Computed values

Task: estimate the PET-OMat-S (machine-learned potential) result for NiCuCo3Ru3 (Pmm2).
Answer: ΔH_mix relative to Ru3Co3Cu2 (Pmm2) and Ru3Co3Ni2 (Pmm2) 4.000 meV per atom